[DFT (r2SCAN)] TlAsO2 (Pbcm): theoretical density = 6.40 g/cm3, signed distance to the hull of all other phases (positive above) = 67 meV per atom, cohesive energy (E_coh) = 3.74 eV atom⁻¹
[r²SCAN+rVV10] TlNaSe (F-43m): theoretical density = 5.41 g/cm3, signed distance to the hull of all other phases (positive above) = 146 meV per atom, cohesive energy (E_coh) = 2.75 eV atom⁻¹
[r²SCAN+rVV10] Al2Os3Mo (P-3m1): theoretical density = 14.27 g/cm3, signed distance to the hull of all other phases (positive above) = 19 meV per atom, cohesive energy (E_coh) = 6.87 eV atom⁻¹, DOS(EF) = 0.171 per eV per atom
[r²SCAN+D4] CdSb2Se2S2 (C2/m): theoretical density = 5.17 g/cm3, signed distance to the hull of all other phases (positive above) = 8 meV per atom
[r²SCAN+D4] GeClF (Pnma): theoretical density = 3.37 g/cm3, signed distance to the hull of all other phases (positive above) = 11 meV per atom
[r²SCAN+rVV10] BeCl2 (P-4m2): theoretical density = 2.28 g/cm3, signed distance to the hull of all other phases (positive above) = 29 meV per atom, cohesive energy (E_coh) = 3.85 eV atom⁻¹; vs experiment: BeCl2 (orthorhombic, Ibam): density = 1.9 g/cm³; BeCl2 (phase not stated): cohesive energy = 3.66 eV per atom (heats of formation)
[rev-vdW-DF2] RuBiTe (P21/c): theoretical density = 10.23 g/cm3, signed distance to the hull of all other phases (positive above) = 7 meV per atom
[r²SCAN+rVV10] YAlS3 (Pnma): theoretical density = 3.70 g/cm3, signed distance to the hull of all other phases (positive above) = 31 meV per atom, cohesive energy (E_coh) = 5.29 eV atom⁻¹
[DFT (r2SCAN)] Ga2Bi5O5F6 (P4/mmm): theoretical density = 8.27 g/cm3, signed distance to the hull of all other phases (positive above) = 164 meV per atom, cohesive energy (E_coh) = 3.85 eV atom⁻¹, DOS(EF) = 0.04 per eV per atom
[DFT (r2SCAN)] CsInHf7O16 (P1): theoretical density = 7.64 g/cm3, signed distance to the hull of all other phases (positive above) = 45 meV per atom, cohesive energy (E_coh) = 7.15 eV atom⁻¹
[r²SCAN+rVV10] ErBa2Cl7 (P21/c): theoretical density = 4.20 g/cm3, signed distance to the hull of all other phases (positive above) = -11 meV per atom
[DFT (r2SCAN)] Ba7Ru2O12 (P21): theoretical density = 6.05 g/cm3, cohesive energy (E_coh) = 5.26 eV atom⁻¹
[r²SCAN+rVV10] LiSi3As3 (C2/m): theoretical density = 3.19 g/cm3, signed distance to the hull of all other phases (positive above) = 20 meV per atom, cohesive energy (E_coh) = 3.84 eV atom⁻¹
[DFT (r2SCAN)] Si2CN4 (Cmc21): theoretical density = 2.23 g/cm3, signed distance to the hull of all other phases (positive above) = 85 meV per atom, cohesive energy (E_coh) = 5.93 eV atom⁻¹
[DFT (r2SCAN)] NiCoSi4 (R-3m): theoretical density = 5.03 g/cm3, signed distance to the hull of all other phases (positive above) = -25 meV per atom, cohesive energy (E_coh) = 5.10 eV atom⁻¹, DOS(EF) = 0.17 per eV per atom
[DFT (r2SCAN)] BaGaON (Cmce): theoretical density = 5.94 g/cm3, cohesive energy (E_coh) = 4.64 eV atom⁻¹